{"compound": "pristine Cu(111)", "system": "one impact of a neutral 25 eV Xe atom, normal impact on a slab at 0 K, aimed 0.1 Å away from the topmost Cu, with a top Cu atom 0.10 Å off the incident axis and another Cu, 2.1 Å deep, 1.36 Å off it, signed depth from the topmost host atom, negative outward", "method": "r²SCAN molecular dynamics", "remark": "one trajectory, not a mean", "depth coordinate of the projectile at time 1.3 fs [Å]": -4.37, "depth coordinate of the projectile at time 11.6 fs [Å]": -3.75, "depth coordinate of the projectile at time 22.3 fs [Å]": -3.10, "depth coordinate of the projectile at time 33 fs [Å]": -2.45, "depth coordinate of the projectile at time 44.2 fs [Å]": -1.81, "depth coordinate of the projectile at time 49.4 fs [Å]": -1.56}
{"compound": "(0001)-oriented wurtzite Al0.67Sc0.33N between short-circuited titanium-terminated TiN(111) electrodes", "system": "8 cation planes thick, ordered alloy with zigzag chains of the rarer cation, rock-salt TiN strained to fit the film, abrupt single-domain model, with 1/3 N removed and 1/3 O added for each outermost cation at its top interface", "method": "PBEsol on r²SCAN+rVV10 geometries", "remark": "not checked against measurements; the electrode is strained by up to 5.6%; a band edge may be pinned at the Fermi level; such voltages were far off in lab checks, mostly with the wrong sign", "built-in bias from the top-minus-bottom electron barrier difference at zero electric displacement [V]": -0.53}
{"compound": "the reaction Cu(acac)2* + H* → Cu(acac)* + Hacac* on Al-terminated θ-CuAl2(001)", "system": "Hacac: acetylacetone (enol), acac: acetylacetonate", "method": "r²SCAN+rVV10//rev-vdW-DF2", "remark": "the same calculation in rev-vdW-DF2 missed its lab check; the surface itself rearranges", "transition-state energy relative to the separately adsorbed reactants [eV]": 2.23}
{"compound": "a-InGaZnO (In:Ga:Zn = 1:4:1)", "system": "Ga atom (bonded to 4 O; 2.54 Å from the defect) at interstitial H (charge -1; as a hydroxyl; nearest metals Ga at 2.5 Å, Zn at 2.5 Å, Ga at 2.5 Å, Ga at 2.5 Å and Ga at 2.7 Å)", "method": "HSE06 on r²SCAN geometries", "remark": "such values missed their lab check; a learned potential made the glass; metals trap two of the electrons, and in HSE06 such forms are almost never as stable as charge +1; includes a lasting rearrangement of the glass", "⁷¹Ga quadrupole coupling C_Q (eQV_zz/h) [MHz]": 14.6}
{"compound": "zinc-blende AlN doped with 12.5% Mg on the cation sublattice and compensated by 4.17% vacancies on the N sublattice", "system": "zero stress, one Al42Mg6N46 special quasirandom structure (SQS)", "method": "r²SCAN+rVV10", "remark": "the same calculation in HSE06 missed its lab check", "computed E_gap (counting any defect levels) [eV]": 1.43}
{"compound": "α-quartz GeO2", "space_group": "P3121", "system": "aluminum–silicon complex (Al_Ge–Si_Ge), charge 0, spin 1/2, about C1 symmetry, nucleus: Ge with 4 O at 1.72 to 1.75 Å, 3.96 Å from the atom with the most spin", "method": "r²SCAN on HSE06 geometries", "remark": "HSE06, which gave the structure, may spread the hole too far", "⁷³Ge NQCC (eQV_zz/h) [MHz]": 15.9, "∫(ρ↑ − ρ↓) dV over the atom's Voronoi cell [electrons]": -0.002}
{"compound": "α-Al2O3", "space_group": "R-3c", "system": "C on O's site next to Si on Al's site, charge +2, spin 1/2, about C1 symmetry, nucleus: Al with 5 O at 1.84 to 1.98 Å and 1 C at 2.09 Å, 2.09 Å from the atom with the most spin", "method": "HSE", "remark": "the isotropic part lacks core polarization", "principal ²⁷Al hyperfine coupling of smallest magnitude [MHz]": 23.3, "principal ²⁷Al hyperfine coupling of second-largest magnitude [MHz]": 23.7, "²⁷Al principal hyperfine constant Aii (largest in magnitude) [MHz]": 42.1}
{"compound": "anatase TiO2 (I41/amd) doped with Sb on 3.12% of the Ti sites (9.1×10²⁰ cm⁻³)", "system": "neutral dopants in a periodic supercell, undoped r2SCAN lattice parameters", "method": "r²SCAN", "remark": "not checked against measurements", "average relative lattice constant change expected on relaxing the supercell [%]": 0.165, "c-axis strain εc for an unconstrained cell [%]": -0.036, "relative linear expansion perpendicular to c expected on cell optimization [%]": 0.265, "fractional lattice constant change divided by dopant number density [Å3]": 1.80, "computed band gap change due to dopant-induced lattice strain alone [eV]": -0.018}